Computed values

Formula	Space group	Functional	Binding energy of a hydrogen-like donor [meV]	Orbital radius of a hydrogen-like donor [Å]	Static permittivity that screens a point charge
InGaO3	Pna21	DFT-LDA	8.7	44.0	19.0
monoclinic ordered CuAlTe1.5Se0.5	C2	r2SCAN+rVV10	26.1	27.8	9.9